DFT results

| Compound | Space group | Theory | Remark | DOS near E_F (about ±0.2 eV) [states/eV per atom] |
|---|---|---|---|---|
| BaIn2Ga | Amm2 | PBEsol | doubtful | 0.420 |